| formula | case | method | remark | effective Hubbard correlation energy U of the defect at charge +1 [eV] | effective Hubbard correlation energy U of the defect at charge 0 [eV] | effective Hubbard correlation energy U of the defect at charge -1 [eV] |
|---|---|---|---|---|---|---|
| interstitial C near the SiO₂ interfaces with the +c and −c polar faces of 4H-SiC (interface model 3) | 1.9 Å into the 4H-SiC from interface 1, the Si face, (0001), of 4H-SiC against SiO2, bonded to 1 C + 2 Si at charge +2, bonded to 4 Si at charge -2 | hybrid DFT (HSE06) | one site in one model; the defect moves or rebonds away from this site; its depth differs with its charge; this method missed its lab check | 0.56 | 0.89 | 0.90 |